According to DFT (r2SCAN), HfZr3O8 in P-4m2 has an incompressibility of 187 GPa.
According to DFT (r2SCAN), Cu2WO4 in C2 has an incompressibility of 66 GPa.
According to DFT (r2SCAN), Mg1 N4 Ta2 Zr1 in P-3m1 has an incompressibility of 270 GPa.
According to DFT (r2SCAN), As1 Ge15 Mo1 Si31 Sn16 in P1 has an incompressibility of 71 GPa.
At the DFT (LDA) level, Ga2 Ni1 Rh1 Sr1 in P4/nmm shows an incompressibility of 105 GPa.
At the DFT (r2SCAN) level, Ca3 O5 Si1 in P4/ncc shows an incompressibility of 54 GPa.
At the DFT (r2SCAN) level, B12 Ni11 Pt2 in C2/m shows an incompressibility of 270 GPa.
According to r²SCAN+U, O6 Si1 W2 in Pnma has an incompressibility of 138 GPa.
According to DFT (r2SCAN), Co1 Mo1 Ni2 in Pmmn has an incompressibility of 238 GPa.
At the r²SCAN+U level, GdAg7Mn7InF48 in P1 shows an incompressibility of 29 GPa.
According to DFT (r2SCAN), Sc4Hf3O12 in P1 has an incompressibility of 203 GPa.
According to DFT (r2SCAN), B1 Hg2 Pd6 in Fm-3m has an incompressibility of 155 GPa.